{"compound": "Ti2Ge", "space_group": "P-62m, no. 189", "method": "DFT (r2SCAN)", "total magnetic moment per atom [Bohr magnetons per atom]": 0.00}
{"compound": "La16Si23CO72", "space_group": "Cm, no. 8", "method": "DFT (r2SCAN)", "total magnetic moment per atom [Bohr magnetons per atom]": 0.00}